Simulation summary

Task: estimate the r2SCAN+rVV10 result for tetragonal Sr<sub>2</sub>CuWO<sub>6</sub> [#87] (remark: doubtful: it includes the strain energy of another functional's geometry).
Answer: formation enthalpy -2.54 eV atom⁻¹

Q: What does HSE06+D3(BJ) give for trigonal Ta<sub>2</sub>Sn<sub>3</sub>Se<sub>10</sub> [#164] (remark: doubtful: it includes the strain energy of another functional's geometry)?
A: The formation enthalpy is -0.56 eV atom⁻¹.

Q: What does MACE-MPA-0 (machine-learned potential) give for CaHgPH [P63mc]?
A: The formation enthalpy is -0.45 eV atom⁻¹.

Q: What does HSE06 give for trigonal MoTi<sub>2</sub>SSe<sub>5</sub> [#156] (remark: doubtful: it includes the strain energy of another functional's geometry)?
A: The formation enthalpy is -1.01 eV atom⁻¹.

Task: estimate the MACE-MPA-0 (machine-learned potential) result for CsRb3Pb2Sb4 [Amm2].
Answer: formation enthalpy -0.26 eV atom⁻¹

Task: estimate the PET-OMAD-S+D3(BJ) (machine-learned potential) result for orthorhombic C<sub>2</sub>H<sub>6</sub>IAs [#61].
Answer: formation enthalpy -0.18 eV atom⁻¹

Q: What does HSE06 give for orthorhombic PbCd<sub>3</sub>Se<sub>3</sub>Te [#25]?
A: The formation enthalpy is -0.60 eV atom⁻¹.

Q: What does r²SCAN give for tetragonal ordered Ir<sub>2</sub>Mg<sub>0.5</sub>Zn<sub>0.5</sub>Ti [#139]?
A: The formation enthalpy is -0.79 eV atom⁻¹.

Task: estimate the PBEsol result for monoclinic C<sub>6</sub>H<sub>12</sub>N<sub>2</sub>S<sub>4</sub>Sn [#15] (remark: doubtful: it includes the strain energy of another functional's geometry).
Answer: formation enthalpy -0.15 eV atom⁻¹

Q: What does LDA give for Cs3MnCl5 [I4/mcm] (remark: doubtful: it includes the strain energy of another functional's geometry)?
A: The formation enthalpy is -1.79 eV atom⁻¹.

Task: estimate the SCAN+rVV10 result for orthorhombic Sc<sub>2</sub>IrCoGa<sub>4</sub> [#38] (remark: doubtful: it includes the strain energy of another functional's geometry).
Answer: formation enthalpy -0.73 eV atom⁻¹

Q: What does r²SCAN give for rhombohedral KBiCl<sub>6</sub> [#166]?
A: The formation enthalpy is -1.03 eV atom⁻¹.

Task: estimate the SCAN result for tetragonal Ga<sub>3</sub>NBi<sub>2</sub> [#123] (remark: doubtful: it includes the strain energy of another functional's geometry).
Answer: formation enthalpy 0.61 eV atom⁻¹

Q: What does PBEsol give for ScAgCd2 [Fm-3m]?
A: The formation enthalpy is -0.24 eV atom⁻¹.

Q: What does HSE06+D3(BJ) give for orthorhombic IrSeBr [#59] (remark: doubtful: it includes the strain energy of another functional's geometry)?
A: The formation enthalpy is -0.47 eV atom⁻¹.

Q: What does MACE-MPA-0+D3(BJ) (machine-learned potential) give for Y2AsPO6 [R3m]?
A: The formation enthalpy is -2.67 eV atom⁻¹.